With transition-state theory with Eckart tunneling on ωB97M-V//ωB97X-D3(BJ), we obtain for the gas-phase abstraction Ru(PhEt)(chd) + H → Ru(cyclo[C(CHCH3)CHCHCHCHCH])(chd) + H2 (PhEt: ethylbenzene, chd: 1,3-cyclohexadiene) (remark: not checked against measurements) a log10 of the ratio of reaction rate to collision rate at 100 °C in the high-pressure limit of -6.0, a log10 of the ratio of reaction rate to collision rate at 200 °C in the high-pressure limit of -5.3, a log10 of the ratio of reaction rate to collision rate at 300 °C in the high-pressure limit of -4.8 and a log10 of the ratio of reaction rate to collision rate at 400 °C in the high-pressure limit of -4.4.
Calculations on the reactant complex of the gas-phase oxidative addition Ru(dmbd)(CO)2 + H2O → RuH(dmbd)(OH)(CO)2 (singlet; dmbd: 2,3-dimethylbutadiene) with ωB97M-V//ωB97X-D3(BJ) (remark: not checked against measurements) yield an enthalpy relative to the separated reactants at 298 K of -57.5 kJ/mol.
With rev-vdW-DF2//r²SCAN+rVV10, we obtain for the reaction [C11H19O2]* + Hf(NMe2)4 → NMe2* + [C11H19O2]Hf(NMe2)3 (Hf(NMe2)4 = tetrakis(dimethylamido)hafnium) at a full inhibitor layer of 2,2,6,6-tetramethyl-3,5-heptanedione (enol) (bound by Hthd + OH* → C11H19O2* + H2O; 1.4 per nm²) on amorphous SiO₂ film surface with an areal OH density of 4.1/nm² (A = 1.45 nm² per cell) (remark: not checked against measurements; one patch of a glass that a learned potential made; the reference layer relaxed to a lower form; the slab has a lower form) a reaction energy from the separated reactants to the adsorbed products of -0.90 eV and an overall reaction energy, separated reactants to separated products of -0.77 eV.
Calculations on an F atom (bonded to Ga of the surface; accepting an H bond from O) of reacted HF (split into F (on Ga) and H (on O)) on am-InGaZnO₄ with a surface OH concentration of 6.9 per nm² (θ = 0.86 nm⁻²) with HSE06 ΔSCF on r²SCAN+rVV10 geometries (remark: not checked against measurements; one small patch, and a learned potential made the glass; the surface is metastable, as it has a lower form; other products may be lower) yield an E_B(F 1s) − E_B(F 1s, F bonded to H in HF gas) of -5.13 eV.
Calculations on lanthanum and tantalum co-doped Hf₀.₅Zr₀.₅O₂, monoclinic P21/c polymorph, 12.5% and 12.5% of cation sites respectively (stress-free, Hf₁₂Zr₁₂La₄Ta₄O₆₄ SQS supercell, one configuration) with HSE06 (remark: not checked against measurements) yield a shortest lattice parameter of the pseudocubic cell of 5.199 Å, an intermediate-length cell edge in the pseudocubic setting of 5.229 Å and a longest edge of the pseudocubic cell of 5.399 Å.
With PBEsol ΔSCF on r²SCAN+rVV10 geometries, we obtain for a C atom (in C6H14NSi; bonded to H, N and 2 C; one of 2 alike) of reacted SiH3(NiPr2) (split into C6H14NSi (on Ru) and 3 × H (on Ru)) on bare Ru(0001) surface (θ = 0.99 nm⁻²) (remark: not checked against measurements; other products may be lower; the hole is probably overscreened in this small cell; a charge-transfer final state, so the main line may lie higher) a core-level C 1s binding-energy shift (relative to C bonded to H, N and 2 C in gaseous SiH3(NiPr2), after adding the adsorbate-free surface's work function) of -0.38 eV.
With transition-state theory on ωB97M-V//PBE0-D3(BJ), we obtain for the gas-phase reaction Si2H6 + NH3 → SiH2(SiH3)(NH2) + H2 (remark: not checked against measurements; the barrier from the reactants' complex may be much higher) a decadic logarithm of the rate per molecule (s⁻¹) at T = 200 °C with 100 Pa of the co-reactant of -14.8, a decadic logarithm of the rate per molecule (s⁻¹) at T = 300 °C with 100 Pa of the co-reactant of -11.6 and a decadic logarithm of the rate per molecule (s⁻¹) at T = 400 °C with 100 Pa of the co-reactant of -9.4.
With HSE06 on r²SCAN geometries, we obtain for an O atom (bonded to 2 Ga and 1 Zn; 3.00 Å from the defect) at an O vacancy (charge 0; the missing O was bonded to 1 Ga and 3 Zn; nearest metals Zn at 2.1 Å, Zn at 2.1 Å, Zn at 2.5 Å, Ga at 2.6 Å and Ga at 3.1 Å) in a-In–Ga–Zn–O with cation ratio In:Ga:Zn = 1:3:6 (remark: such values missed their lab check; a learned potential made the glass) a ¹⁷O quadrupole coupling constant (C_Q) of 5.40 MHz.
Calculations on sphalerite-type AlN with Zn and Zr occupying 12.5% and 12.5% of the cation sublattice, respectively (stress-free, Al₃₆Zn₆Zr₆N₄₈ SQS supercell, one configuration) with PBEsol (remark: not checked against measurements) yield a lattice parameter a of 4.473 Å.
Calculations on CH₂C(O)CHCCHCH* → CH₂C(O)CHCCHC* + H* on Rh(111) with harmonic transition-state theory on optB88-vdW//rev-vdW-DF2 (remark: the same calculation in rev-vdW-DF2 missed its lab check on barriers) yield a base-10 logarithm of the forward reaction rate constant in s⁻¹ at 200 °C of 7.8, a base-10 logarithm of the forward reaction rate constant in s⁻¹ at 300 °C of 8.7, a base-10 logarithm of the forward reaction rate constant in s⁻¹ at 400 °C of 9.4 and a log10(k_rev/s⁻¹) at 300 °C, per site at unit coverages of 8.8.
Calculations on Zn-W co-doped wurtzite AlN with 6.25% Zn and 2.08% W on the cation sites (fully relaxed, single Al₄₄Zn₃WN₄₈ SQS, single domain) with r²SCAN+rVV10 (remark: not checked against measurements) yield a stiffness matrix element C11 of 387 GPa, a stiffness matrix element C12 of 140 GPa, a stiffness matrix element C13 of 108 GPa, a stiffness matrix element C33 of 351 GPa and a stiffness matrix element C44 of 113 GPa.
Calculations on the band of the Al-N stretch of N bonded to Al and two C (mixed with the motion of the slab's own bonds; one mode per cell) at the reacting site after the step SiMe3(NMe2) → SiMe3* + NMe2* on bare AlN(10-10) (in-plane cell area of 0.9 nm²) with rev-vdW-DF2 (remark: the product may have lower forms) yield a harmonic normal-mode frequency of 614 1/cm.
Calculations on the formation of MoH(CH₃)(CO)₅ from Mo(CO)₅ and CH₄ by gas-phase oxidative addition with ωB97X-D3(BJ) yield a Hirshfeld charge on Mo in the product of 0.25 e.
Calculations on a vacant Si site near the interface between a SiO₂ overlayer and Si₀.₇₅Ge₀.₂₅(001) constrained to the in-plane lattice of Si (Si₀.₇₅Ge₀.₂₅ side of interface 2, d = 4.8 Å, NN = 1 Ge + 3 Si) with TASK (remark: one site in one model; a nearby site is lower; a lower state of another sort isn't counted; includes a wider rearrangement of the stack; the same calculation in HSE06 missed its lab check) yield a defect effective U parameter centered on charge state -1 of 0.38 eV.
With r²SCAN + Boltzmann transport with a constant mean free path, we obtain for LaRuSi (space group P4/nmm) (after r2SCAN structural relaxation) (remark: this method missed its lab check) a Hall carrier density at 295 K from the absolute value of the average Hall coefficient of 5.61 ×10²² cm⁻³ and a carrier Hall mobility normalised to a mean free path of 1 nm at 295 K of 0.720 cm²/(V s).
With r2SCAN, we obtain for w-GaN:Sc with Sc at 16.7% of cation sites ((0001) film, +2% biaxial strain, one Ga₄₀Sc₈N₄₈ SQS) (remark: not checked against measurements) a longitudinal bulk acoustic wave velocity along the c axis, open circuit of 7.30 km/s.
Calculations on w-AlN:B with B at 4.17% of cation sites ((0001) film, +2% biaxial strain, one Al₄₆B₂N₄₈ SQS) with r2SCAN (remark: not checked against measurements) yield an ε_11^S (static, ⊥ c) of 8.51 and an ε_33^S (static) of 9.69.
Calculations on (0001) cleavage through a layer of substitutional S on Co sites in Co (space group P6₃/mmc) (Γ_S = 4.78 nm⁻² (1 per 4 primitive 2D cells), cell charge q = 0, cleavage between atomic planes spaced by 1.98 Å, pre-cleavage state with S in the host) with PBEsol yield a Bader charge on S of -0.62 e, a closest S-Co contact of 2.2 Å, a S magnetic moment of 0.02 μ_B and an out-of-plane expansion at the sheet of 0.05 Å.
With HSE06 (partly with r²SCAN force constants) + T-matrix and Boltzmann transport, we obtain for interstitial H in wurtzite InN (space group P63mc) (charge +1, no free-carrier scattering, 1e20 defects/cm³, averaged over directions) (remark: the same calculation in r2SCAN missed its lab check on dopants that give free carriers; the defect's scattering is probably a little low; from a small supercell, whose images affect the defect strongly; rough, as an atom is too loosely held to be harmonic) a κ_ph at T = 200 K of 97.5 W/m·K, a κ_ph at T = 400 K of 53.5 W/m·K and a κ_ph at T = 600 K of 37.2 W/m·K.
Calculations on the band of the rock of CH3 bonded to Si (mixed with the bend of OH bonded to two Al; the higher in wavenumber of 2 such; 4 modes per cell) at the reacting site after the step O-H* + SiMe2(NMe2)2 → O-SiMe2(NMe2)* + HNMe2 on hydroxyl-covered (0001) face of alpha-Al₂O₃ with 15.3 bridged OH groups/nm² (in-plane cell area of 1.4 nm²) with r²SCAN+rVV10 (remark: such values missed their lab check in r2SCAN+rVV10; the product may have lower forms) yield a harmonic wavenumber of the lowest mode in the band of 744 1/cm, a highest harmonic normal-mode frequency within the band of 834 1/cm, a harmonic vibrational wavenumber for light polarised along the surface normal of 812 1/cm and a band position (harmonic, electric vector parallel to the surface) of 802 1/cm.
Calculations on tetragonal (P4mm) PbTiO₃(001) sandwiched between short-circuited Pt(001) electrodes (17 cation planes thick, ending in PbO, fcc Pt strained to fit the film, abrupt single-domain model, with Sr in place of all the outermost cations at its top interface) with TASK on r²SCAN+rVV10 geometries (remark: not checked against measurements; carriers spilled into the film in r2SCAN+rVV10, so barriers and fields reflect a pinned band edge, not the interface) yield a polarisation-induced change in mean electron barrier Δφ_n (both interfaces, up state minus down state) of -0.96 eV.
Calculations on gaseous Sn(SiH3)Cl3 with PBE0-D3(BJ) yield a d(Sn-Si), centre to ligand of 2.567 Å, a d(Sn-Cl), centre to ligand of 2.318 Å, a q_IAO of the central Sn of 1.04 e and a net Bader charge on the Sn center of 1.49 e.
With PBE0-D3(BJ) on r²SCAN+rVV10 geometries, we obtain for the reaction P=O + HF → P(F)-OH of one molecule with one P=O bond in BPSG (Si₂₈B₆P₄O₇₅ model, Si:B:P = 14:3:2) (for the bond with the lowest-energy transition state found) (remark: barely checked against measurements; the glass is a bond-switching model; probably about 0.2 eV too low, to judge by coupled cluster on molecules) an activation barrier ΔE‡ referenced to the molecule's most stable precursor state at the bond of 0.58 eV.
Calculations on ScS⁺ → S⁺ + Sc (gas phase) with ωB97M-V//ωB97X-D3(BJ) (remark: not checked against measurements) yield a 0 K dissociation energy of 8.41 eV.